1. Ag1 Sb1 Sn1 in F-43m: WC (remark: doubtful: it includes the strain energy of another functional's geometry) ΔEf 0.04 eV atom⁻¹
2. Ca2 Ga4 Si1 Zn3 in C222, substitutional tin on the gallium site (Sn_Ga) (site 3 of 3), 1 in every 12 substituted: HISS D(E) averaged from about 0.4 eV below to about 0.4 eV above EF 0.203 states/eV per atom